Simulation summary

formula & symmetry & system & experiment & method & remark & result \\
\hline
VZrSiGe & No. 25 & +2.4% isotropic strain within the (001) plane & - & PBE & - & volume 16.8 Å³/atom \\
AgNO$_{3}$ & No. 160 & - & - & r²SCAN0 & - & calculated smallest direct gap 5.019 eV \\
Ru$_{3}$LaSi$_{2}$ & No. 191 & ε_[0001] = +3%, uniaxial & - & PBE & - & density of states within about 0.2 eV of the Fermi level 0.946 states/eV per atom; energy relative to the unstrained cell 7.355 meV/atom; uniaxial stress, positive in tension 4.900 GPa \\
PbGe$_{2}$C & No. 156 & -1% isotropic strain within the (0001) plane & - & rev-vdW-DF2 & doubtful & energy relative to the unstrained cell 2.414 meV/atom \\
Ir$_{2}$GdKS$_{6}$ & No. 123 & - & - & PET-OMat-S (machine-learned potential) & - & volume 20.4 Å³/atom \\
Hg$_{3}$S$_{2}$Te & No. 5 & +2.4% isotropic strain within the (100) plane & - & GW (G₀W₀@PBE) & - & calculated band gap 1.22 eV \\
Zr & No. 225 & - & - & PBEsol & - & density of states within about 0.2 eV of the Fermi level 1.431 states/eV per atom; mean Fermi velocity 5.072 10⁵ m/s \\
Ge$_{9}$SnSi$_{2}$ & No. 8 & ε_[010] = +3%, uniaxial & - & GFN1-xTB (tight binding) & - & energy relative to the unstrained cell 5.734 meV/atom; uniaxial stress, positive in tension 2.403 GPa \\
Na3In2Cl5 & C2/m & - & - & PBE & - & density 2.903 g/cm³; mean distance to the nearest neighbour 2.870 Å; lattice constant a 14.50 Å; lattice constant b 4.178 Å; lattice constant c 10.33 Å; β of the conventional cell 119.6 ° \\
LuLaO$_{3}$ & No. 156 & - & LuLaO3 (perovskite, Pnma): optical gap = 5.6 eV & B3LYP & - & calculated smallest direct gap 6.489 eV \\
Ag$_{3}$SI & No. 146 & - & - & PET-OMAD-S+D3(BJ) (machine-learned potential) & - & energy of formation -0.16 eV/atom \\
TiTaVSi6 & P2 & +2% uniaxial strain along [010] & - & r2SCAN & - & lattice constant a 4.650 Å; lattice constant b 6.609 Å; lattice constant c 4.675 Å; density 5.965 g/cm³; mean distance to the nearest neighbour 2.549 Å; shortest distance from Ta to its first shell of neighbours 2.619 Å \\
K5Mn2FeO6 & I-42d & - & - & PBE+U & - & largest spin moment on one atom 4.420 μB \\
ZnGeN2 & R3m & - & - & vdW-DF-cx & - & elastic constant C44 69.74 GPa \\
Pb$_{2}$Sc$_{2}$S$_{5}$ & - & 2D sheet & - & HSE06 & - & calculated smallest direct gap 2.101 eV \\
ordered Cd$_{0.75}$Hg$_{0.25}$Se & No. 215 & - & - & PET-MAD-S 1.6 (machine-learned potential) & without LO-TO splitting & top optical phonon 176 cm-1 \\